DFT results

Calculations on monoclinic Zr4Te4SSe3 in Cm with DFT-LDA yield a density of states within about 0.4 eV of the Fermi level of 0.260 states/eV per atom.
Calculations on orthorhombic LaAlTa2O8 in Imm2 with GGA-PBEsol yield a formation energy of -3.0 eV/atom.
With GGA-PBEsol, we obtain for InGaBi2 in Pmm2 a density of 9.314 g/cm³, a mean distance to the nearest neighbour of 3.052 Å, a lattice constant a of 5.582 Å, a lattice constant b of 5.703 Å, a lattice constant c of 3.374 Å and a mean distance from the Bi site to its 6 nearest neighbours of 3.166 Å.
With r²SCAN, we obtain for MgHfN2 in I41/amd a calculated smallest direct gap of 1.246 eV.
Calculations on tetragonal ScAgMo2O8 in I-4m2 (at 7.5 GPa) with r²SCAN (remark: doubtful) yield a mean electronic relative permittivity of 4.780 and a long-wavelength refractive index (mean over directions) of 2.186.
Calculations on trigonal Ti2MoAlC2 in P3m1 with MACE-MPA-0 (machine-learned potential) yield a bulk modulus of 171 GPa.
With r²SCAN, we obtain for trigonal Cs2KCl3 in P-3m1 (remark: without LO-TO splitting) a highest zone-center phonon of 163 cm-1.
Calculations on rhombohedral CoFeO3 in R3c with HSE yield a magnetic moment of 0.0 μB/atom.
With GGA-PBEsol, we obtain for monoclinic Ta5VSn6 in C2/m a formation energy of 0.0 eV/atom.
With r²SCAN, we obtain for tetragonal Ga3In2Bi5 in I-4m2 (remark: without LO-TO splitting) a highest zone-center phonon of 185 cm-1.
With HSEsol, we obtain for cubic NaLaAuSb in F-43m (at the lattice parameters of NaLaAuBi) a calculated smallest direct gap of 0.662 eV.
Calculations on cubic NbNiSn in F-43m with r²SCAN yield a lattice constant a of 5.974 Å, a density of 8.423 g/cm³ and a mean distance to the nearest neighbour of 2.587 Å.
Calculations on trigonal Mo2CuAl9 in P312 with HSE yield a volume of 15 Å³/atom.
Calculations on rhombohedral MgTi2C in R-3m with MS0 yield a volume of 15 Å³/atom.
Calculations on rutile-type osmium(IV) oxide ([110], [001] shear strain component = +3.6%) with DFT-LDA yield a calculated band gap of 0.0 eV.
With SG4, we obtain for InGa2N2Sb in Cm (remark: doubtful) a density of states within about 0.4 eV of the Fermi level of 0.168 states/eV per atom.